DFT results

cubic zinc iridium telluride ZnIr2Te4 in Fd-3m, cubic by PET-OMAD-S (machine-learned potential) -> modulus of rigidity (Hill average) 27.83 GPa, Hill Young's modulus EH 74.38 GPa, elastic constant C11 120.2 GPa, elastic constant C12 53.32 GPa, elastic constant C44 24.61 GPa, Voigt-Reuss-Hill Poisson ratio ν_VRH 0.336
TiTa2Mo in F-43m by DFT (PBEsol) -> elastic-constant Debye temperature TD 266.6 K
β-cristobalite-type GeO2 in I-42d, tetragonal, +1% isotropic strain within the (001) plane by WC -> E_strained − E_unstrained 0.085 meV/atom, avg. in-plane stress (+ = tension) 0.333 GPa
rhombohedral potassium scandium chloride K3ScCl6 in R-3, rhombohedral, uniaxial [0001] strain of +0.8% by HSE06 hybrid DFT -> mean atomic volume 31.3 Å³/atom
BiSb3SeTe5 in Cm by SCAN+rVV10 -> mean atomic volume 32.1 Å³/atom
rhombohedral magnesium scandium hafnium oxide MgSc2HfO6 in R-3, rhombohedral by PET-OMAD-S (machine-learned potential) (remark: without LO-TO splitting) -> ω_max(Γ) 649 cm⁻¹
hexagonal titanium cobalt silicide TiCoSi in P-62m, hexagonal by HISS -> computed energy band gap 0.00 eV
La2ZnO4 in I4/mmm by PBEsol+SOC -> conduction-band effective mass 0.31 m₀
PtZn2Ga in P63/mmc by HSE06 hybrid DFT -> density of states N(E) averaged over approximately EF ± 0.2 eV 0.188 states/eV per atom
rhombohedral Sr4N2ClI in R-3m, rhombohedral by DFT (PBEsol) -> E_form -1.39 eV atom⁻¹
rhombohedral Zn2Mg2SeTe3 in R3m, rhombohedral by MS1 -> computed lowest direct band-gap energy E_dir 1.908 eV
tetragonal intermetallic NbCu3 in I4/mmm, tetragonal by DFT (PBEsol) -> transverse sound velocity vt of the polycrystalline aggregate 2.460 km s⁻¹, elastic-constant Debye temperature TD 351.9 K
monoclinic Cu2CdSiSSe3 in Cm, monoclinic, uniaxial ε_[100] = +1.6%, ε⊥ = 0 by PBE0 -> softest optical mode frequency at q = 0 (negative if unstable) 52.36 cm⁻¹
trigonal CsPbO6I in P312, trigonal, under an applied pressure of 10 GPa by r2SCAN meta-GGA -> softest optical mode frequency at q = 0 (negative if unstable) 52.29 cm⁻¹, direction-averaged optical dielectric constant 3.455, isotropically averaged refractive index n(λ → ∞) 1.859
TiMo2S4Se2 in P-3m1 by PBEsol+DMFT -> maximum long-time d-shell magnetic moment in the paramagnetic phase 0.145 μ_B, highest instantaneous on-site magnetic moment of the d electrons 1.819 μ_B, quasiparticle mass enhancement 1.115
D022-MgAl3 by PET-OMat-S (machine-learned potential) -> softest optical mode frequency at q = 0 (negative if unstable) 163.7 cm⁻¹
monoclinic barium magnesium arsenide Ba3Mg2As4 in C2/m, monoclinic, under an applied pressure of 1.5 GPa by HSE06 hybrid DFT -> computed energy band gap 0.16 eV
rhombohedral technetium silver fluoride TcAgF6 in R-3, rhombohedral by r2SCAN meta-GGA -> elastic constant C33 29.80 GPa, elastic constant C44 13.04 GPa, Voigt-Reuss-Hill Poisson ratio ν_VRH 0.335, longitudinal acoustic velocity (polycrystalline average) 2.559 km s⁻¹, transverse sound velocity vt of the polycrystalline aggregate 1.274 km s⁻¹, elastic-constant Debye temperature TD 174.8 K
hexagonal zirconium telluride ZrTe2 in P63mc, hexagonal, in the TiTe2 lattice by r2SCAN+D3(BJ) (remark: without LO-TO splitting) -> ω_max(Γ) 247 cm⁻¹
CaBi2HfO6 in R3, -3.6% biaxial strain in the (0001) plane by r2SCAN meta-GGA -> mean atomic volume 14.4 Å³/atom
PdCuAl2 in P4/mmm, on the lattice of PdCuZn2 by DFT (PBEsol) (remark: without LO-TO splitting) -> ω_max(Γ) 361 cm⁻¹
rhombohedral Sb6O8S in R-3, rhombohedral by r2SCAN meta-GGA -> direction-averaged hole mass mh (harmonic mean) 1.165 m₀, modulus of rigidity (Hill average) 17.85 GPa, Hill Young's modulus EH 45.93 GPa, elastic constant C11 89.43 GPa, elastic constant C12 25.35 GPa, elastic constant C13 12.54 GPa
tetragonal intermetallic LaCuGa6 in P4/mmm, tetragonal by DFT (PBEsol) -> softest optical mode frequency at q = 0 (negative if unstable) 47.31 cm⁻¹, phonon-limited basal-plane resistivity at 300 K 14.15 μΩ cm, ρph(300 K) along c 26.98 μΩ cm, EPC constant λ 0.302, electron mean free path λ (300 K) 13.37 nm
trigonal Cd2Zn2STe3 in P3m1, trigonal by HSE06 hybrid DFT -> computed energy band gap 0.91 eV